Calculated properties

We ran r2SCAN on rhombohedral CdSnS2 [R-3m] and found that its computed minimum direct band gap is 0.95 eV.
We ran r2SCAN on Li3In [P4/mmm] and found that its ΔE_f is -0.25 eV/atom.
When half-Heusler HfCoSb [F-43m] is calculated with HSE06, the computed energy band gap is 1.48 eV.
When BaSn2Te2S [Pmn21] is calculated with r2SCAN, the magnetization M is 0.00 μB/atom.
We ran r²SCAN+rVV10 on InBi2Te [R-3m] and found that its solar absorptivity of a planar surface is 10 %, its negative of the ratio of the real to the imaginary part of the permittivity at 532 nm is 3.00, its spectral reflectance at 532 nm is 87 % and its visible light transmission (VLT) at 10 nm film thickness is 26 %.
When monoclinic RhSiS [P21/c] is calculated with r2SCAN, the mass per unit volume is 5.72 g/cm³ and the atomisation energy per atom is 5.09 eV/atom.
We ran Boltzmann equation in PET-MAD, on a structure that the potential relaxed and DFT didn't on monoclinic IrTeI [C2/m] (temperature: 300) and found that its MLIP-BTE ⟨κ_lat⟩ at 300 K is 9.06 W m-1 K-1, its average isotopically pure lattice thermal conductivity at 300 K (BTE, machine-learning potential) is 9.11 W m-1 K-1, its phonon ⟨Γ/ω⟩ at 300 K (MLIP, BTE) is 0.7 %, its relative coherence contribution to the lattice thermal conductivity at 300 K (BTE, machine-learned potential) is 0.0 %, its MLIP-BTE ratio of four-phonon to total scattering for heat-conducting modes at T = 300 K is 5 % and its phonon mean free path at 50% cumulative lattice thermal conductivity at 300 K (BTE, machine-learning potential) is 50.5 nm.
When orthorhombic antimony selenoiodide [Pnma] is calculated with r²SCAN+D4 with independent particles and HSE06's gap, the variation of the optical absorption onset with polarisation is 0.23 eV.
When tetragonal RbLi2AsS4 [I-42m] is calculated with r2SCAN, the electron DOS mass is 0.67 m0, the smallest principal value of the conduction-band effective mass tensor is 0.57 m0, the m*_e along the heaviest axis is 0.75 m0, the energy separation to the next conduction band at the CBM is 2.26 eV, the hole density-of-states effective mass is 4.97 m0 and the effective hole mass m_h* along the direction of smallest mass is 2.53 m0.
When monoclinic Li2Ge3ON4 [Cm] is calculated with r²SCAN+rVV10, the average volume per atom is 10.8 A^3/atom.
When orthorhombic Ca2Pd2Cd [Immm] is calculated with PBEsol, the ρ_ph(300 K) along the most conductive axis is 5.57 μΩ cm, the ρ_max/ρ_min over crystal directions is 1.73, the ρ_ph(77 K) from Ziman's resistivity formula is 1.47 μΩ cm, the phonon-limited TCR at 300 K is 0.35 % per K, the electron momentum relaxation time at 300 K (Drude model) is 24.4 fs and the unscreened plasma energy ħω_p calculated with the PBEsol functional is 5.11 eV.
We ran r2SCAN on cubic WAl12 [Im-3] and found that its average volume per atom is 16.5 A^3/atom.
We ran r2SCAN on orthorhombic LaSb2Te [Cmcm] and found that its mass per unit volume is 6.59 g/cm³, its atomisation energy per atom is 3.74 eV/atom and its electronic density of states at the Fermi level N(E_F) is 0.395 per eV per atom.
When Ta5Ge3 [I4/mcm] is calculated with r2SCAN, the mass per unit volume is 14.12 g/cm³, the ΔE vs. competing phases is -52 meV atom⁻¹, the atomisation energy per atom is 6.85 eV/atom and the electronic density of states at the Fermi level N(E_F) is 0.38 per eV per atom.
When hexagonal Ca3Co(CN)3 [P63/m] is calculated with r²SCAN, of the electrons alone, at long wavelengths, the RI is 2.407 and the birefringence Δn is 0.276.
We ran a learned potential, quasi-harmonic to first order, on a structure that the potential relaxed and DFT didn't on cubic Ti6AuZn [Fm-3m] and found that its orientationally averaged coefficient of linear thermal expansion α at 300 K from a machine-learned interatomic potential is 9.3 ppm/°C, its average coefficient of linear thermal expansion between 300 and 1000 K from a machine-learned interatomic potential is 9.8 ppm/°C, its Grüneisen γ (300 K, ML potential) is 1.46, its α_V K_T (300 K, ML potential) is 3.42 MPa/K, its a-axis CTE at 300 K (MLIP) is 9.3 ppm/°C and its linear thermal expansivity parallel to b at T = 300 K (machine-learned force field) is 9.3 ppm/°C.